Relaxed structures from a DFT study of interstitial C near the interface of nitrided SiO2 on the polar faces of 4H-SiC

They can include metastable forms and reference structures, such as a clean host or a free molecule. Learned potentials proposed many of the starting structures, and made any amorphous part.

A periodic cell (C83H3N13O62Si122), relaxed in r2SCAN:
283
Lattice="11.0972 0 0 -0.4268 11.089 0 -0.4669 -0.38 26.8402" pbc="T T T"
C 7.977 0.702 0.539
C 3.313 7.4 0.591
C 2.013 2.072 0.688
C 6.314 6.521 0.735
C 0.175 7.964 0.664
C 10.115 2.936 0.783
C 1.2 5.084 0.815
N 4.998 1.403 0.899
N 4.185 4.317 0.92
N 8.36 8.801 0.865
N 5.396 9.594 0.854
N 2.444 10.286 0.939
N 10.534 10.985 0.885
N 7.086 3.62 0.951
N 9.236 5.838 0.978
Si 7.094 10.023 1.246
Si 9.718 1.142 1.301
Si 6.673 1.917 1.33
Si 3.747 2.616 1.323
Si 2.941 5.582 1.31
Si 5.011 7.885 1.274
Si 1.993 8.579 1.288
Si 10.03 9.306 1.28
Si 4.132 10.79 1.349
Si 1.566 0.346 1.352
Si 0.755 3.351 1.391
Si 8.766 4.146 1.405
Si 5.833 4.79 1.415
Si -0.174 6.267 1.44
Si 8.03 7.089 1.371
C 1.568 0.399 3.233
C 9.676 1.148 3.199
C 6.703 1.872 3.22
C 3.705 2.616 3.221
C 2.88 5.605 3.21
C 7.97 7.071 3.248
C 5 7.798 3.181
C 1.983 8.519 3.188
C 10.115 9.256 3.189
C 7.124 10.044 3.17
C 4.136 10.757 3.231
C 0.739 3.356 3.257
C 8.824 4.104 3.272
C 5.846 4.84 3.277
C -0.128 6.304 3.287
Si 6.697 8.314 3.841
Si 3.704 9.026 3.834
Si 0.714 9.756 3.845
Si 8.83 10.503 3.829
Si 6.271 0.157 3.858
Si 3.279 0.894 3.864
Si 0.293 1.627 3.861
Si 8.399 2.369 3.866
Si 5.418 3.105 3.871
Si 2.45 3.864 3.858
Si 10.54 4.578 3.892
Si 7.548 5.343 3.893
Si 4.575 6.085 3.865
Si 1.587 6.808 3.863
Si 9.68 7.553 3.876
C 6.691 8.298 5.747
C 3.704 9.021 5.742
C 0.721 9.751 5.742
C 8.831 10.495 5.732
C 6.271 0.153 5.757
C 3.284 0.892 5.757
C 0.294 1.626 5.75
C 8.405 2.366 5.758
C 5.425 3.107 5.759
C 2.443 3.858 5.75
C 10.541 4.584 5.77
C 7.551 5.339 5.773
C 4.572 6.079 5.755
C 1.583 6.806 5.758
C 9.681 7.551 5.763
Si 1.575 0.387 6.367
Si 9.684 1.127 6.367
Si 6.7 1.875 6.388
Si 3.72 2.62 6.375
Si 0.732 3.354 6.373
Si 8.827 4.099 6.377
Si 5.844 4.839 6.387
Si 2.87 5.581 6.378
Si -0.133 6.319 6.375
Si 7.973 7.064 6.389
Si 4.988 7.799 6.383
Si 2.002 8.528 6.387
Si 10.112 9.272 6.381
Si 7.123 10.014 6.381
Si 4.135 10.746 6.381
C 1.578 0.379 8.247
C 9.684 1.119 8.246
C 8.822 4.102 8.25
C 6.701 1.877 8.278
C 3.726 2.618 8.256
C 0.732 3.352 8.256
C 5.842 4.835 8.277
C 2.872 5.576 8.259
C -0.137 6.322 8.254
C 7.976 7.058 8.282
C 4.987 7.791 8.277
C 2.001 8.524 8.286
C 10.114 9.274 8.275
C 7.122 10.009 8.274
C 4.134 10.741 8.279
Si 10.089 2.852 8.838
Si -0.122 -0.091 8.904
Si 7.981 0.643 8.907
Si 4.991 1.381 8.908
Si 2.029 2.093 8.856
Si 7.126 3.607 8.907
Si 4.139 4.34 8.914
Si 1.159 5.109 8.858
Si 9.263 5.818 8.901
Si 6.266 6.559 8.912
Si 3.283 7.292 8.922
Si 0.287 8.035 8.918
Si 8.407 8.786 8.909
Si 5.415 9.508 8.916
Si 2.424 10.249 8.92
C 2.039 2.081 10.718
C 10.081 2.848 10.689
C 1.161 5.118 10.72
C -0.115 -0.084 10.81
C 7.983 0.645 10.805
C 4.988 1.378 10.804
C 7.133 3.608 10.804
C 4.142 4.338 10.823
C 9.266 5.811 10.804
C 6.27 6.554 10.809
C 3.276 7.281 10.829
C 0.275 8.03 10.826
C 8.41 8.791 10.803
C 5.41 9.494 10.818
C 2.419 10.242 10.831
Si 0.727 3.346 11.126
Si 9.704 1.156 11.413
Si 6.695 1.884 11.418
Si 3.7 2.611 11.434
Si 8.86 4.075 11.415
Si 7.985 7.059 11.406
Si 10.114 9.293 11.445
Si 7.116 10.01 11.428
Si 4.136 10.737 11.432
Si 1.585 0.406 11.471
Si 5.857 4.831 11.452
Si 2.842 5.55 11.457
Si -0.127 6.288 11.455
Si 4.982 7.759 11.465
Si 1.981 8.508 11.451
C 0.728 3.339 12.851
C 9.721 1.181 13.315
C 6.68 1.891 13.29
C 3.684 2.618 13.345
C 8.895 4.06 13.342
C 7.992 7.068 13.27
C 1.966 8.497 13.333
C 7.109 10.016 13.317
C 4.135 10.721 13.322
C 5.894 4.836 13.369
C 2.823 5.51 13.395
C -0.135 6.264 13.407
C 4.965 7.726 13.389
C 10.11 9.324 13.354
C 1.588 0.425 13.463
Si 6.254 0.165 13.923
Si 0.356 1.848 13.875
Si 8.401 2.365 13.914
Si 2.209 3.744 13.864
Si -0.378 4.394 13.88
Si 7.648 5.342 13.894
Si 9.67 7.598 13.924
Si 6.694 8.271 13.945
Si 3.683 8.991 13.893
Si 8.802 10.562 13.925
Si 3.329 0.893 13.977
Si 5.416 3.13 13.971
Si 4.545 5.964 14.042
Si 1.564 6.744 14.028
Si 0.717 9.751 14.039
C 0.737 3.309 15.171
H 6.705 8.263 15.426
O 7.902 5.486 15.511
O 3.49 8.948 15.516
O 3.63 0.962 15.603
O 8.381 2.189 15.556
N 9.485 7.807 15.636
O 8.556 10.739 15.565
N 6.3 0.402 15.67
N 5.367 3.091 15.735
O 4.543 5.66 15.687
N 1.63 6.799 15.798
N 0.741 9.428 15.786
Si 7.92 0.748 16.185
Si 2.138 8.434 16.249
Si 5.048 1.45 16.271
H 0.725 3.282 16.261
Si 8.961 6.345 16.383
O 10.328 5.445 16.585
Si 5.011 4.475 16.729
Si -0.616 8.784 16.671
Si 0.587 6.239 17.072
O 6.143 5.139 17.698
O 8.236 6.773 17.733
O 0.013 7.65 17.667
O 7.917 0.841 17.77
O 3.935 3.896 17.848
O 2.61 8.39 17.77
O 9.833 9.711 17.824
O 4.889 1.475 17.886
O 1.124 5.589 18.471
Si 6.902 6.311 18.511
O 5.958 7.616 18.689
Si 4.009 2.544 18.761
O 0.266 0.662 18.949
O 2.527 1.954 19.031
Si 7.62 0.317 19.264
Si 2.467 8.815 19.306
O 6.01 10.289 19.285
O 2.06 10.378 19.317
Si 10.028 10.435 19.255
Si 1.742 0.694 19.629
Si 5.526 8.788 19.722
O 8.557 10.738 19.773
O 7.507 5.769 19.9
Si 0.743 6.308 19.906
O 1.393 7.801 19.981
O 3.934 8.726 19.968
O 7.41 1.635 20.172
O 4.692 2.711 20.208
O 10.237 6.092 20.235
O -0.372 9.745 20.588
Si 8.829 5.431 20.775
O 8.904 3.802 20.855
O 1.595 5.451 21.062
O 6.233 8.417 21.12
O 1.512 0.722 21.25
Si 7.918 2.617 21.367
Si 5.105 2.49 21.752
Si 0.24 10.555 21.883
O 6.535 3.232 21.976
O 1.865 6.432 22.143
O 7.587 10.419 22.147
O 5.308 0.937 22.201
O 8.478 5.987 22.242
O 8.703 1.784 22.516
Si 6.639 9.165 22.475
O 3.923 3.034 22.69
O 10.542 -0.041 22.797
O 1.233 9.74 22.883
Si 8.99 0.27 23.015
O 5.347 9.69 23.278
O 7.442 8.14 23.384
O 1.708 4.166 23.482
Si 1.268 5.709 23.5
Si 7.635 6.554 23.476
Si 5.239 0.086 23.582
O 6.197 5.816 23.62
O -0.293 6.013 23.717
O 3.717 -0.074 24.038
Si 3.118 3.54 23.977
Si 1.96 10.149 24.288
O 8.618 -0.05 24.577
O 4.122 4.575 24.722
O 6.12 0.78 24.776
Si 5.158 5.808 24.85
O 1.949 6.3 24.822
O 8.464 6.409 24.843
O 2.642 2.39 25.011
O 4.348 7.209 24.955
Si 9.975 5.998 25.123
O 2.305 8.833 25.147
O 1.434 0.036 25.157
O -0.082 2.111 25.186
O 8.24 2.312 25.328
Si 7.583 0.808 25.502
O 9.923 4.415 25.483
Si 2.857 7.379 25.569
Si 1.389 1.578 25.657
Si 9.702 2.852 25.805
O -0.4 7.128 26.096
O 6.056 5.756 26.194
H 0.733 4.694 26.564

A periodic cell (C167H6N26O124Si244, charge +2), relaxed in HSE06:
567
Lattice="10.6704 11.089 0 -11.524 11.089 0 -0.4669 -0.38 26.8402" pbc="T T T"
C -3.548 11.78 0.564
C 7.539 11.76 0.573
C 3.263 7.287 0.72
C 1.581 13.14 0.738
C -9.508 13.155 0.712
C 2.838 18.379 0.719
C -0.245 19.028 0.696
C -0.995 2.914 0.841
C -4.784 6.513 0.788
C 0.175 7.952 0.76
C -1.415 14.024 0.824
C -5.224 17.607 0.76
C 1.185 5.06 0.892
N -2.738 8.784 0.925
N 8.355 8.779 0.912
N -5.706 9.562 0.899
N 5.384 9.557 0.899
N -0.57 10.965 0.936
N 10.527 10.964 0.921
N -6.532 12.464 0.944
C 0.771 16.143 0.887
N -1.858 5.83 1.038
N -8.663 10.246 0.962
N 2.432 10.245 0.973
N 4.563 12.461 0.951
N -4.446 14.695 0.992
N 6.655 14.694 1
N -7.349 15.372 0.99
N 3.752 15.37 1.003
N -2.294 16.906 1.026
Si -6.091 7.853 1.318
Si 5.003 7.851 1.323
Si -4.011 10.004 1.288
Si 7.083 9.992 1.29
Si -1.81 12.22 1.339
Si 9.282 12.203 1.345
Si -1.496 20.369 1.319
Si 0.744 3.327 1.445
Si 2.924 5.511 1.449
Si -3.07 7.078 1.436
Si 1.972 8.551 1.368
Si -1.074 9.293 1.353
Si -6.974 10.755 1.388
Si 4.122 10.755 1.394
Si -9.962 11.411 1.373
Si 1.132 11.408 1.395
Si -4.856 12.989 1.369
Si 6.238 12.984 1.373
Si -7.778 13.676 1.382
Si 3.316 13.674 1.388
Si 0.319 14.418 1.449
Si -3.499 18.158 1.412
Si 1.545 19.637 1.356
Si -2.34 4.131 1.465
Si -0.176 6.252 1.529
Si -2.766 15.221 1.457
Si -5.7 15.864 1.454
Si 5.399 15.861 1.471
Si 2.501 16.603 1.452
Si -0.605 17.333 1.487
C -6.121 7.773 3.225
C 4.974 7.772 3.225
C -0.991 9.242 3.25
C -3.983 10.029 3.21
C 7.113 10.023 3.209
C -1.855 12.222 3.237
C 9.24 12.214 3.239
C 1.548 19.586 3.248
C -1.414 20.325 3.227
C 0.731 3.33 3.308
C -2.28 4.088 3.324
C 2.866 5.562 3.312
C -3.136 7.055 3.305
C 1.976 8.496 3.256
C -6.97 10.732 3.27
C 4.127 10.732 3.274
C -9.96 11.468 3.261
C 1.137 11.466 3.277
C -4.826 12.943 3.257
C 6.27 12.942 3.261
C -7.826 13.678 3.272
C 3.271 13.679 3.28
C 0.305 14.421 3.312
C -2.707 15.175 3.319
C -5.683 15.917 3.316
C 5.415 15.914 3.33
C 2.441 16.653 3.316
C -0.562 17.375 3.335
C -3.565 18.141 3.287
C -0.136 6.284 3.363
Si 0.286 1.6 3.898
Si 2.44 3.826 3.925
Si -0.564 4.555 3.946
Si -3.556 5.328 3.944
Si 4.569 6.06 3.92
Si 1.579 6.786 3.932
Si -1.427 7.54 3.934
Si -4.416 8.299 3.883
Si 6.684 8.294 3.877
Si -7.404 9.006 3.883
Si 3.695 9.007 3.886
Si 0.707 9.74 3.899
Si -2.277 10.49 3.873
Si 8.823 10.48 3.865
Si -5.262 11.229 3.896
Si 5.837 11.227 3.896
Si -8.251 11.957 3.904
Si 2.846 11.959 3.911
Si -0.142 12.694 3.905
Si -3.131 13.442 3.906
Si 7.966 13.438 3.907
Si -6.11 14.177 3.908
Si 4.986 14.176 3.917
Si 2.013 14.918 3.93
Si -0.991 15.649 3.938
Si -3.982 16.416 3.934
Si 4.141 17.152 3.926
Si 1.148 17.876 3.924
Si -1.851 18.624 3.915
Si 0.28 20.827 3.886
C 0.291 1.606 5.787
C 2.438 3.834 5.805
C -0.558 4.567 5.819
C -3.55 5.326 5.82
C 4.571 6.063 5.802
C 1.579 6.792 5.814
C -1.422 7.539 5.813
C -4.414 8.285 5.787
C 6.686 8.282 5.78
C -7.397 9.005 5.788
C 3.701 9.006 5.787
C 0.716 9.738 5.79
C -2.273 10.483 5.774
C 8.827 10.478 5.766
C -5.259 11.228 5.795
C 5.841 11.228 5.792
C -8.244 11.962 5.795
C 2.854 11.965 5.802
C -0.137 12.699 5.793
C -3.122 13.441 5.797
C 7.976 13.44 5.795
C -6.1 14.182 5.794
C 4.996 14.183 5.803
C 2.011 14.926 5.811
C -0.985 15.659 5.814
C -3.976 16.415 5.811
C 4.143 17.154 5.81
C 1.15 17.881 5.811
C -1.847 18.626 5.8
C 0.29 20.826 5.782
Si 0.729 3.332 6.412
Si -2.274 4.084 6.414
Si 2.87 5.562 6.417
Si -0.137 6.305 6.416
Si -3.131 7.053 6.43
Si -6.113 7.786 6.43
Si 4.988 7.785 6.42
Si 2 8.516 6.428
Si -0.991 9.261 6.422
Si -3.979 10.001 6.418
Si 7.121 9.999 6.41
Si -6.966 10.729 6.42
Si 4.134 10.732 6.417
Si -9.951 11.458 6.402
Si 1.145 11.463 6.406
Si -1.844 12.201 6.404
Si 9.255 12.197 6.397
Si -4.826 12.949 6.422
Si 6.272 12.95 6.422
Si -7.803 13.688 6.412
Si 3.292 13.693 6.418
Si 0.3 14.427 6.417
Si -2.699 15.175 6.412
Si -5.679 15.912 6.422
Si 5.415 15.915 6.432
Si 2.439 16.655 6.425
Si -0.564 17.395 6.417
Si -3.553 18.139 6.423
Si 1.571 19.603 6.43
Si -1.415 20.346 6.416
C -1.411 1.106 8.275
C 0.734 3.338 8.292
C -2.274 4.093 8.284
C -5.254 4.828 8.321
C 2.877 5.564 8.293
C -0.138 6.313 8.29
C -3.123 7.05 8.322
C -6.11 7.781 8.323
C 4.992 7.781 8.309
C -9.096 8.514 8.329
C 2.003 8.517 8.323
C -0.984 9.265 8.314
C -3.975 9.997 8.312
C 7.125 9.998 8.303
C -6.962 10.729 8.317
C 4.138 10.733 8.311
C -9.943 11.454 8.281
C 1.152 11.46 8.284
C -1.838 12.196 8.283
C -4.821 12.953 8.311
C 6.277 12.956 8.309
C -7.792 13.693 8.288
C 3.302 13.7 8.296
C 0.305 14.431 8.299
C -2.699 15.181 8.285
C -5.677 15.911 8.308
C 2.447 16.657 8.304
C -0.564 17.403 8.293
C -3.544 18.137 8.314
C -1.408 20.352 8.31
Si -1.007 2.84 8.859
Si -3.97 3.598 8.934
Si 1.162 5.098 8.878
Si -1.835 5.81 8.927
Si 3.289 7.283 8.943
Si 0.289 8.027 8.944
Si -2.689 8.776 8.944
Si 8.41 8.776 8.938
Si 5.421 9.5 8.938
Si 2.429 10.245 8.943
Si -11.642 10.986 8.932
Si -0.547 10.987 8.937
Si -3.54 11.721 8.936
Si 7.557 11.722 8.931
Si -6.528 12.456 8.937
Si 4.569 12.464 8.932
Si -9.489 13.167 8.88
Si 1.605 13.174 8.886
Si -1.434 13.93 8.868
Si -4.393 14.683 8.934
Si -7.378 15.415 8.937
Si 0.733 16.192 8.894
Si -2.257 16.897 8.935
Si -5.251 17.637 8.935
Si -4.829 6.552 8.953
Si -7.814 7.284 8.964
Si -5.681 9.499 8.952
Si -8.67 10.238 8.957
Si 3.713 15.423 8.953
Si -0.138 19.114 8.956
C -1.009 2.842 10.707
C 1.17 5.113 10.738
C -9.473 13.158 10.739
C 1.62 13.165 10.748
C -1.436 13.927 10.718
C -3.957 3.607 10.829
C -1.825 5.811 10.829
C 3.286 7.277 10.847
C -2.68 8.783 10.843
C 8.414 8.786 10.832
C 5.418 9.491 10.838
C -11.63 10.998 10.837
C -0.534 10.993 10.847
C -3.531 11.725 10.834
C 7.563 11.73 10.828
C -6.527 12.457 10.833
C 4.569 12.47 10.823
C -4.38 14.688 10.828
C -7.368 15.417 10.841
C 0.74 16.206 10.756
C -2.248 16.893 10.838
C -5.242 17.635 10.829
C -4.818 6.555 10.855
C -7.817 7.279 10.874
C 0.283 8.026 10.854
C -5.68 9.49 10.854
C -8.672 10.234 10.869
C 2.43 10.245 10.851
C 3.721 15.429 10.864
C -0.148 19.114 10.867
Si 0.738 3.337 11.121
Si 0.306 14.432 11.142
Si -1.384 1.15 11.424
Si -2.228 4.073 11.418
Si -3.101 7.055 11.444
Si 1.995 8.515 11.444
Si 7.122 10.008 11.449
Si 4.15 10.744 11.436
Si -1.813 12.237 11.437
Si -4.819 12.965 11.435
Si 6.275 12.971 11.429
Si -7.814 13.691 11.447
Si -2.654 15.155 11.436
Si -3.529 18.142 11.428
Si -5.229 4.83 11.479
Si 2.858 5.541 11.452
Si -0.119 6.281 11.457
Si -6.112 7.763 11.501
Si 4.997 7.754 11.467
Si -9.114 8.504 11.493
Si -0.978 9.281 11.473
Si -3.976 10.007 11.455
Si -6.955 10.732 11.462
Si -9.931 11.489 11.496
Si 1.166 11.493 11.489
Si 3.279 13.699 11.455
Si -5.651 15.914 11.464
Si 2.416 16.64 11.497
Si -0.545 17.374 11.495
Si -1.408 20.378 11.473
C 0.748 3.333 12.846
C 0.312 14.427 12.867
C -1.362 1.186 13.324
C -2.179 4.067 13.333
C -3.082 7.068 13.328
C 1.989 8.517 13.334
C -3.976 10.014 13.345
C 7.112 10.023 13.341
C 4.152 10.739 13.323
C -1.789 12.26 13.339
C -4.83 12.975 13.306
C 6.262 12.989 13.3
C -3.52 18.154 13.293
C -5.183 4.843 13.401
C 2.845 5.506 13.383
C -0.112 6.259 13.416
C -6.126 7.737 13.43
C 4.983 7.724 13.386
C -9.132 8.5 13.382
C -0.98 9.303 13.406
C -6.953 10.721 13.355
C -7.827 13.708 13.358
C 3.264 13.712 13.364
C -2.613 15.139 13.357
C -5.607 15.924 13.381
C 2.399 16.605 13.44
C -1.419 20.416 13.383
C -9.926 11.517 13.49
C 1.169 11.514 13.486
C -0.549 17.353 13.456
Si 0.37 1.847 13.872
Si -2.682 2.378 13.89
Si 2.228 3.743 13.851
Si -0.358 4.384 13.855
Si -3.42 5.332 13.916
Si 1.601 6.762 13.943
Si -7.419 8.999 13.943
Si 3.725 9.009 13.852
Si -2.286 10.559 13.948
Si 8.803 10.574 13.942
Si -5.259 11.255 13.941
Si 5.837 11.271 13.942
Si -0.065 12.941 13.889
Si -3.11 13.448 13.928
Si 1.787 14.836 13.883
Si -0.794 15.48 13.897
Si -3.848 16.425 13.912
Si 4.568 5.964 14.03
Si -1.395 7.569 13.965
Si -4.394 8.276 13.976
Si 6.709 8.272 13.956
Si 0.724 9.76 14.03
Si -8.181 11.987 14.003
Si 2.914 11.989 13.985
Si -6.092 14.218 13.967
Si 4.995 14.225 13.98
Si -1.847 18.685 13.954
Si -6.542 5.978 14.052
Si -10.392 9.759 14.066
Si 1.145 17.844 14.102
C 0.76 3.319 15.157
C 0.314 14.391 15.181
H 6.7 8.26 15.437
O -2.705 2.25 15.527
O -3.08 5.432 15.538
H -4.354 8.271 15.459
O 3.566 9 15.486
O -3.549 16.545 15.524
O -7.634 8.982 15.566
O -2.514 10.712 15.596
O 8.545 10.791 15.577
O -7.862 12.071 15.627
O 3.208 12.052 15.612
O -3.116 13.259 15.57
O 4.545 5.665 15.678
N 1.698 6.861 15.717
N -1.472 7.69 15.743
N -5.198 11.492 15.688
N 5.875 11.539 15.695
N -6.129 14.186 15.724
N 4.926 14.205 15.745
O 4.137 16.796 15.695
N -2.036 18.881 15.668
N 0.772 9.424 15.812
N 0.263 20.55 15.813
N 1.218 17.938 15.889
H 0.746 3.263 16.246
Si 2.212 8.494 16.16
Si -3.579 11.825 16.194
Si 7.5 11.914 16.169
Si -9 8.51 16.304
Si -6.438 12.555 16.275
Si 4.608 12.574 16.287
H 0.297 14.366 16.268
Si -2.509 17.405 16.412
Si -2.034 6.223 16.453
O -0.621 5.363 16.67
Si -0.538 8.751 16.696
Si -6.489 15.566 16.699
Si 4.585 15.602 16.708
O -1.128 16.549 16.67
Si -1.083 19.886 16.703
Si 0.782 6.118 16.899
Si 0.188 17.385 17.186
O -4.93 5.165 17.659
O 2.622 8.499 17.709
O 7.522 12.139 17.74
O -5.355 16.207 17.671
O -0.42 18.8 17.73
O 0.182 7.541 17.813
O -8.604 8.635 17.842
O -3.552 11.901 17.78
O -7.57 15.007 17.819
O 3.508 15.09 17.842
O -3.247 17.804 17.763
O -2.697 6.529 17.871
O -1.18 9.572 17.901
O -6.545 12.613 17.895
O 4.383 12.631 17.901
O -1.828 20.781 17.852
O 1.575 5.728 18.291
Si -4.165 6.276 18.514
Si -4.592 17.349 18.504
O -4.917 7.694 18.624
O -10.859 11.498 18.637
O 0.725 16.774 18.613
O 5.997 7.578 18.661
Si 3.512 13.738 18.737
O -0.224 11.788 18.849
Si -7.424 13.685 18.759
O 1.975 13.254 18.927
Si 2.781 9.203 19.142
O -8.871 13.057 19.069
Si 1.067 7.01 19.172
O 6.611 10.173 19.184
Si -1.058 10.455 19.246
O 2.118 10.642 19.153
Si 7.43 11.556 19.224
Si -1.353 21.596 19.162
O -5.071 10.32 19.321
Si -3.875 11.422 19.278
Si -8.548 8.83 19.425
Si 1.245 11.967 19.515
Si 5.809 8.853 19.621
Si -9.616 11.765 19.634
Si -5.467 8.782 19.7
O 4.259 9.278 19.659
O -8.739 10.409 19.741
O 8.929 11.337 19.733
O -2.527 10.69 19.775
O -7.038 8.53 19.897
O -4.059 16.815 19.92
O -3.821 5.694 19.993
O 1.94 8.054 19.994
Si 0.262 17.469 20.045
O 1.047 18.911 20.11
O -1.199 5.941 20.235
O 6.863 12.714 20.187
O -4.019 12.759 20.163
O -6.755 13.948 20.195
O 4.108 13.877 20.224
O -1.377 17.305 20.152
C -0.004 6.208 20.51
O -0.267 9.773 20.526
O -0.787 20.893 20.545
Si -2.698 16.565 20.764
O -2.539 14.939 20.869
O -2.309 3.724 20.984
Si -2.624 5.287 20.952
O -4.77 8.423 21.107
O 6.193 8.392 21.106
O -10.207 12.004 21.138
O 1.019 11.954 21.127
Si 7.337 13.621 21.436
Si -3.539 13.758 21.36
O 0.752 16.743 21.413
O 0.586 5.869 21.568
Si -6.34 13.712 21.735
Si -10.912 10.693 21.817
Si 0.265 10.675 21.812
Si 4.571 13.68 21.754
O -4.904 14.431 21.933
O 6.013 14.416 21.935
O 7.68 10.271 22.094
O -3.475 10.407 22.2
O 4.908 12.149 22.169
O -6.092 12.166 22.153
O -2.998 17.155 22.229
O -2.648 6.027 22.347
Si 6.598 9.136 22.468
Si -4.484 9.192 22.484
O -2.807 12.898 22.52
O 8.064 12.78 22.588
O -0.974 11.084 22.726
O -7.529 14.231 22.691
O -0.589 0.034 22.786
O 1.312 9.925 22.781
O -9.829 9.963 22.774
O 3.442 14.21 22.75
Si 8.516 11.285 23.028
Si -2.515 11.392 23.032
Si 0.807 16.87 23.019
Si 1.101 5.799 23.184
O -5.817 9.787 23.158
O 5.324 9.808 23.184
O 1.797 4.38 23.294
O 7.256 8.075 23.439
O 2.154 6.947 23.494
O -3.795 8.147 23.465
Si -6.238 11.302 23.514
Si 4.838 11.295 23.544
Si -3.841 17.623 23.502
O 1.86 18 23.48
Si -3.485 6.593 23.613
O 1.313 15.453 23.576
O -4.808 5.69 23.719
O -5.179 16.728 23.685
O -0.586 17.224 23.746
Si 3.13 3.675 23.931
O -0.247 6.051 23.946
O -7.788 11.311 23.889
O 3.297 11.278 23.94
Si -9.072 10.383 24.149
Si 2.666 14.744 24.054
Si 2.015 10.362 24.189
O 4.498 7.303 24.561
O 8.135 10.955 24.578
O -2.842 11.09 24.6
O 4.072 4.72 24.712
O -6.575 7.32 24.715
Si 5.213 5.862 24.803
Si -8.17 7.535 24.814
Si 2.926 7.526 24.807
O -5.343 11.876 24.752
O 5.706 11.894 24.782
O 3.676 15.761 24.796
O -2.942 17.58 24.821
Si -5.912 5.853 24.882
O -2.599 6.534 24.935
O -8.582 9.07 24.922
O 2.504 9.049 24.96
O -8.983 13.686 24.971
O 1.032 11.216 25.122
O -10.025 11.253 25.109
O 2.169 13.603 25.075
Si -1.442 17.13 25.118
O -0.091 2.171 25.227
O -0.516 13.234 25.233
Si -1.144 6.007 25.299
O -2.838 2.251 25.364
O -3.272 13.435 25.368
O -1.275 4.417 25.547
Si -3.905 11.921 25.528
Si 7.156 11.854 25.535
O -1.562 15.547 25.483
Si 1.393 1.674 25.675
Si 0.955 12.729 25.709
Si -1.817 13.993 25.849
Si -1.419 2.845 25.875
O 2.528 6.709 26.148
O -0.769 18.227 26.142
O -5.066 5.851 26.244
O -0.381 7.122 26.22
O -5.536 16.989 26.204
O 2.064 17.82 26.157
H 0.75 4.693 26.642
H 0.344 15.77 26.638
